DFT results

Rb₃NaTiO₄ (rubidium sodium titanium oxide) (No. 14), (001) facet, top layer Rb, then O, Rb and RbNa, from the bulk band edges / HSE06 / CBM depth below vacuum: -0.58 eV
Ag₃Cu₃P₂S₈ (No. 1), H interstitial / r2SCAN with HSE06 band edges / transition level (+1/-1) above E_v: 1.22 eV / transition level (+1/-1) below E_c: 1.11 eV
diamond-cubic Ge (Fd-3m), C on Ge's site next to S on Ge's site / r²SCAN / E_b ((C_Ge-S_Ge)• from C_Ge× + S_Ge•, energy cost of separating the pair): 0.58 eV / E_b ((C_Ge-S_Ge)× from C_Ge× + S_Ge×, energy cost of separating the pair): 0.75 eV
KBi₂CuS₄ (potassium bismuth copper sulfide) (No. 36), H interstitial / r2SCAN with HSE06 band edges (remark: further charges may be stable) / transition level (+1/-1) above E_v: 1.44 eV / transition level (+1/-1) below E_c: 0.06 eV